Simulation summary

Al8Mo2Ti (space group Cm, #8), substitutional Fe on the Mo site (Fe_Mo) (next to 12 Al), 1/10 substitution | HSE06 (remark: doubtful: it includes the strain energy of another functional's geometry) | energy of substitution: 1.27 eV
Pd2Co3Fe (space group P-3m1, #164) | HSE06 (remark: doubtful: it includes the strain energy of another functional's geometry) | formation energy: -0.15 eV/atom